pristine Mo(110), reaction SiMe3Cl → SiC3H9* + Cl* (SiMe3Cl = chlorotrimethylsilane), 1.12 nm² cell, gas at 10 Pa
functional: transition-state theory on r2SCAN+rVV10
remark: this method missed its lab check on sticking probabilities; with estimated vibrations
log10 of the prefactor of the reaction from the adsorbed state in s⁻¹ (250 °C): 12.0
log10 of the rate constant of the reaction from the adsorbed state in s⁻¹ (250 °C): 8.6

amorphous In-Ga-Zn-O (In:Ga:Zn = 1:3:2), O atom (bonded to 1 Ga and 3 Zn; to 1 Ga and 2 Zn without the defect; 2.72 Å from the defect) at interstitial H (charge -1; as H on metal; nearest metals Ga at 1.6 Å, Zn at 2.0 Å, Ga at 2.6 Å, Ga at 2.9 Å and Ga at 3.0 Å)
functional: HSE06 on r2SCAN geometries
remark: such values missed their lab check; a learned potential made the glass; usually not the lowest form at this charge
quadrupole coupling C_Q of ¹⁷O: 3.43 MHz

a (001) superlattice of anatase TiO2 and ZrO2, 2 and 2 cation planes in turn, stress-free, space group P21/m, the ideal anatase cell's axes a ≤ b
functional: PBEsol on r2SCAN+rVV10 geometries
remark: this method missed its lab check
optical permittivity along a: 5.48
optical permittivity along b: 5.28
optical permittivity along c: 5.08

CCl3CH2 + H channel of gas-phase CH3CCl3 dissociation, parent molecule: 1,1,1-trichloroethane
functional: ωB97M-V//ωB97X-D3(BJ)
remark: not checked against measurements
bond dissociation energy at 0 K: 4.39 eV

beta-Ga2O3 [C2/m], Be on Ga's site, charge -1, on the Ga site with 4 O at 1.84 to 1.87 Å, atom: Ga with 4 O at 1.83 to 1.87 Å, 2.9 Å from the defect
functional: r2SCAN
Bader charge of Ga (ground state): 1.91 e
change in the Bader charge of Ga (from the perfect crystal): 0.00 e

random substitutional bcc W0.75Re0.25 alloy at the midpoint of the (110) GSFE curve for slip vector 1/2[1-11], without segregation
functional: r2SCAN
remark: rough
expansion normal to the fault: 0.16 Å

α-aluminum fluoride [R-3c, #167], point defect Zn_Al
functional: r2SCAN with HSE06 band edges + a polaron self-interaction correction
remark: the host's gap may be too narrow; this method missed its lab check
transition level above valence band (0/-1): 4.13 eV
transition level below conduction band (0/-1): 6.38 eV

bare MgO(100), C atom (bonded to H and 2 O, and to O of the surface) of intact adsorbed HCOOH, coverage 0.71 per nm²
functional: r2SCAN ΔSCF on r2SCAN+rVV10 geometries
remark: not checked against measurements; at best metastable, as a reacted form is lower
core-level C 1s binding-energy shift (relative to C bonded to H and 2 O in gaseous HCOOH): -2.51 eV
initial-state part of the C 1s shift (relative to C bonded to H and 2 O in gaseous HCOOH): -0.59 eV
final-state (screening) part of the C 1s shift (relative to C bonded to H and 2 O in gaseous HCOOH): -1.92 eV

α-quartz silica, point defect B_i, in its lowest form at each charge
functional: DD-r2SCAN
remark: not checked against measurements
lowest principal value of the elastic dipole (positive if it expands the crystal) (charge +1, Fermi level at the valence band top): -11.3 eV
middle principal value of the elastic dipole (positive if it expands the crystal) (charge +1, Fermi level at the valence band top): 3.4 eV
highest principal value of the elastic dipole (positive if it expands the crystal) (charge +1, Fermi level at the valence band top): 22.8 eV

amorphous indium-zinc oxide (1:3 In:Zn), O atom (bonded to 2 In and 2 Zn; 3.35 Å from the defect) (the higher in coupling of 2 such) at interstitial H (charge -1; as a hydroxyl; nearest metals Zn at 2.3 Å, Zn at 2.4 Å, In at 2.7 Å, Zn at 2.7 Å and Zn at 2.8 Å)
functional: r2SCAN
remark: such values missed their lab check; a learned potential made the glass; it may ionize in a larger cell; metals trap two of the electrons, and in HSE06 such forms are almost never as stable as charge +1
quadrupole coupling C_Q of ¹⁷O: 2.10 MHz
field-gradient asymmetry η: 0.19

a-In-Ga-Zn-O (In:Ga:Zn = 1:4:1) containing an H_i defect, charge +1, as a hydroxyl whose O is bonded to Ga at 1.91 Å, Zn at 2.19 Å, In at 2.37 Å, with the next O 1.72 Å from H
functional: r2SCAN
remark: a learned potential made the glass; this method's wavenumbers just missed their lab check
harmonic O-H stretch wavenumber: 3210 cm-1
O-H bond length: 0.989 Å
Bader charge of H: 0.60 e

reaction Rh(C2H4)2(Cp)* → Rh(cyclo[CCHCHCHCH])(C2H4)2* + H* on Rh(111) precovered with 1.3 (Cp) per nm², 1.57 nm² cell
functional: harmonic transition-state theory on r2SCAN+rVV10//rev-vdW-DF2
remark: the same calculation in rev-vdW-DF2 missed its lab check on clean surfaces' barriers; any barrier to entering the layer is left out; the slab's lower magnetic state isn't used; may be too fast, as any rise to the separated fragments isn't counted
log10 of the reaction probability per collision from the gas (300 °C, if the layer doesn't block it): 0.0